Calculated properties

At the HSE06 level, a (100)-cut slab of SrInN (about 10 Å thick (on the ordered crystal's own axes), with Tl for the outermost In) shows a work function of 3.08 eV.

According to PET-MAD-S 1.6 (machine-learned potential), a neutral Hf interstitial in Hf6PdAs2 (P31m) (27-atom cell, from the pure elements) has a formation energy of 3.65 eV.

According to MACE-MPA-0 (machine-learned potential), orthorhombic Mg₂ZnHgSe₂Te₂ (No. 38) has a shear modulus (Hill average) of 15.52 GPa, a Young's modulus (Hill average) of 41.18 GPa, a highest zone-centre vibration of the computed cell of 260.4 cm⁻¹, an energy of mixing from Zn3HgSe2Te2 and Mg3HgSe2Te2 in the Amm2 structure of 14.80 meV/atom, a Poisson's ratio (Hill average) of 0.327 and a longitudinal speed of sound in a polycrystal of 3.491 km/s.

At the r2SCAN level, the point defect In(Ga) (q = 0) (site 2 of 2) in rhombohedral In₃Ga₂Al₂P₇ (No. 160) (42-atom cell, from the pure elements) shows a formation energy of 0.19 eV.

According to HSEsol, monoclinic RbZnI₃(001) surface (No. 12) (17.5 Å film) has a calculated smallest direct gap of 4.248 eV.

At the r2SCAN level, a neutral In-on-Al antisite in InGaAlN3 (P63mc) (48-atom cell) shows a mean outward shift of the defect site's first shell of neighbours of 0.180 Å and a largest shift of a host atom of 0.204 Å.

According to HISS, monoclinic MgPb₃S₃Se (No. 8) has a mean electron effective mass of 0.25 electron masses.

At the HSE06 level, the point defect Hᵢ (q = 0) in tetragonal RhNiCu₆ (No. 123) (32-atom cell) shows a density of states within about 0.4 eV of the Fermi level of 0.366 states/eV per atom.